Compound, Symmetry, System, Method, Result, observed
hcp cobalt metal, -, -, LDA (VWN), mean density of states in a window of roughly ±0.2 eV centred on E_F 0.883 states/eV per atom; spin polarisation near the Fermi level -56.23 %; highest spin magnetic moment among all atomic sites 1.584 μB, "ordered moment = 1.72 μB (for Co, 0 K, neutron diffraction)"
FeCo₃Ni₃, P6₃/m, "(101̄0) surface, t_film = 11.3 Å", DFT (r2SCAN), mean density of states in a window of roughly ±0.2 eV centred on E_F 0.594 states/eV per atom; spin polarisation near the Fermi level -54.37 %; highest spin magnetic moment among all atomic sites 3.029 μB, -
Hf2AsP, R3m, "(11-20) surface, 9.1 Å film", DFT-PBEsol, mean density of states in a window of roughly ±0.2 eV centred on E_F 0.485 states/eV per atom, -
MgYbGa4, P-6m2, "(11-20) surface, 8.7 Å film", DFT (r2SCAN), mean density of states in a window of roughly ±0.2 eV centred on E_F 0.692 states/eV per atom, -
Ni2Si, P4/nmm, -, HSE03, mean density of states in a window of roughly ±0.2 eV centred on E_F 0.137 states/eV per atom, -
Sr₂Ir₂Sn, C2/c, -, r2SCAN+SOC, mean density of states in a window of roughly ±0.2 eV centred on E_F 0.216 states/eV per atom, -
NiBiTe, Pmn2₁, "(100) surface, t_film = 11.9 Å", hybrid DFT (HSE06), mean density of states in a window of roughly ±0.2 eV centred on E_F 0.446 states/eV per atom, -
Ta4Ir, I4/m, "(101) surface, 9.0 Å film", vdW-DF2, mean density of states in a window of roughly ±0.2 eV centred on E_F 0.884 states/eV per atom, -